Q: What does r2SCAN give for a (110) slab of Al19Cu6Se32 (P-42m, No. 111)?
A: The surface energy is 0.52 J/m^2.

Task: estimate the r2SCAN result for a (10-10) slab of TaC (tantalum carbide) (P63/mmc, No. 194).
Answer: surface energy 2.29 J/m^2
In the lab, TaC (phase not stated) shows a mean surface energy of 1.29 J/m² (1373 K).

Q: What does r2SCAN give for the (301) surface of Ir5Si4 (P21/m)?
A: The surface energy is 2.00 J/m^2.

Q: What does r2SCAN+rVV10 give for a (10-11) slab of Ir2Pb3Te3 (R-3, No. 148)?
A: The surface energy is 0.88 J/m^2.

Q: What does r2SCAN+rVV10 give for the (111) surface of LiGdHg16Be2Se20 (P1)?
A: The surface energy is 0.39 J/m^2.

Q: What does r2SCAN give for the (001) surface of NaWO3 (P4/mbm)?
A: The surface energy is 1.22 J/m^2.

Q: What does r2SCAN give for a (01-15) slab of Hf5Al2N3 (R-3m, No. 166)?
A: The surface energy is 1.83 J/m^2.

Q: What does r2SCAN give for a (210) slab of MgCu2-type Ni2Sc (treated as non-magnetic)?
A: The surface energy is 2.12 J/m^2.

Task: estimate the r2SCAN result for a (102) slab of Pt2EuSi2 (I4/mmm, No. 139).
Answer: surface energy 1.14 J/m^2

Q: What does r2SCAN give for a (10-10) slab of Ru3Ni17Y4 (P-62m, No. 189)?
A: The surface energy is 2.08 J/m^2.

Task: estimate the r2SCAN result for a (21-30) slab of Ga2Zn2O5 (P63/mmc, No. 194).
Answer: surface energy 1.04 J/m^2

Task: estimate the r2SCAN result for the (001) surface of TaZn2P3 (Cmc21) (remark: may be polar).
Answer: surface energy 0.52 J/m^2